Simulation summary

* CdRbCl3 (P6_3mc): PET-OMAD-S+D3(BJ) (machine-learned potential) (remark: without LO-TO splitting) highest-frequency Γ mode without LO–TO splitting 274 1/cm
* AlGa2N3 (P3m1), (0001) biaxial strain, ε = +1%: GGA-PBEsol (remark: without LO-TO splitting) highest-frequency Γ mode without LO–TO splitting 738 1/cm
* ordered Sc0.5In0.5N (R-3m), (10-10) biaxial strain, ε = +2%: GGA-PBE (remark: without LO-TO splitting) highest-frequency Γ mode without LO–TO splitting 546 1/cm
* ZrSiC2 (P63mc): PET-OMat-S (machine-learned potential) (remark: without LO-TO splitting) highest-frequency Γ mode without LO–TO splitting 809 1/cm